## Zr$_3$TiVN$_5$ (space group Imm2)
r²SCAN results
remark: not the ground state
electronic DOS in a window of about ±0.2 eV centered on the Fermi energy: 0.396 states/eV per atom
spin polarization around the Fermi energy: 22.53 %
maximum local spin moment: 1.967 μB

## Y3PS2 (space group P-3m1)
r²SCAN results
electronic DOS in a window of about ±0.2 eV centered on the Fermi energy: 0.358 states/eV per atom

## MgYAu$_2$ (110) surface (space group P4/mmm), 9.6 Å thick layer
HSE12s results
remark: doubtful
electronic DOS in a window of about ±0.2 eV centered on the Fermi energy: 0.452 states/eV per atom

## CuAl$_5$, thin film exposing the (110) face, approx. thickness: 9 Å, orientation: {111} (parent cubic basis), substitution: In for outermost Al
HSE results
remark: doubtful
electronic DOS in a window of about ±0.2 eV centered on the Fermi energy: 0.312 states/eV per atom

## SrRh$_2$Ga$_2$ (100) surface (space group I4/mmm), 8.6 Å thick layer
r²SCAN results
electronic DOS in a window of about ±0.2 eV centered on the Fermi energy: 0.381 states/eV per atom

## MoReS3Se (space group Cm), sheet, 1 layer
r2SCAN+D3(BJ) results
electronic DOS in a window of about ±0.2 eV centered on the Fermi energy: 0.523 states/eV per atom

## TiTaMo$_4$ (010) surface (space group Cmmm), 4.8 Å thick layer
EV93 results
remark: doubtful
electronic DOS in a window of about ±0.2 eV centered on the Fermi energy: 1.948 states/eV per atom

## Cu8P (space group I4/mmm), (100) surface, 11.3 Å film
GGA-PBEsol results
electronic DOS in a window of about ±0.2 eV centered on the Fermi energy: 0.342 states/eV per atom

## Zr$_2$Sn (space group P4/nmm)
HSE results
electronic DOS in a window of about ±0.2 eV centered on the Fermi energy: 0.620 states/eV per atom

## BaIn$_2$Ga (010) surface (space group Amm2), 12.6 Å thick layer
r2SCAN+SOC results
electronic DOS in a window of about ±0.2 eV centered on the Fermi energy: 0.419 states/eV per atom

## Ti$_4$Ru (10-10) surface (space group R-3m), 6.4 Å thick layer
r²SCAN results
electronic DOS in a window of about ±0.2 eV centered on the Fermi energy: 1.355 states/eV per atom

## Ca$_2$Sc$_2$Sb$_2$P (100) surface (space group I4/mmm), 7.2 Å thick layer
GGA-PBEsol results
electronic DOS in a window of about ±0.2 eV centered on the Fermi energy: 0.736 states/eV per atom

## Pt$_2$Cu (001) surface (space group Cmcm), 5.8 Å thick layer
HSE results
electronic DOS in a window of about ±0.2 eV centered on the Fermi energy: 0.561 states/eV per atom

## Co$_3$Pt$_2$Al, thin film exposing the (110) face, film thickness ca. 8 Å, Miller indices {110} in the underlying tetragonal lattice, Cu substitution at the outermost Al positions
HSE results
electronic DOS in a window of about ±0.2 eV centered on the Fermi energy: 0.308 states/eV per atom
spin polarization around the Fermi energy: -28.07 %
maximum local spin moment: 2.524 μB

## NbPt$_6$Ni$_2$, thin film exposing the (100) face, ≈11-Å-thick layer with the outermost Pt substituted by Pd, indices in the ordered crystal's lattice basis
GGA-PBEsol results
electronic DOS in a window of about ±0.2 eV centered on the Fermi energy: 0.970 states/eV per atom

## Y$_3$RhGa$_3$Sn$_2$ (10-10) surface (space group P-62m), 18.6 Å thick layer
N12 results
electronic DOS in a window of about ±0.2 eV centered on the Fermi energy: 0.389 states/eV per atom